Formula, Theory, Remark, Thermochemical threshold energy at 0 K [eV]
gas-phase dissociative electron attachment e⁻ + CoCp(CO)(OH2) → CoCp(OH2)⁻ (rearranged) + CO, ωB97M-V//ωB97X-D3(BJ), not checked against measurements; a ground state's spin is unsure, -0.11
the gas-phase dissociative electron attachment e⁻ + AsCl2(OiPr) → AsCl(OiPr) + Cl⁻, r2SCAN-D4//ωB97X-D3(BJ), not checked against measurements, -0.16